CeTeCl, (001) film, about 8 Å thick, with O for the outermost Te / PBEsol / work function 3.74 eV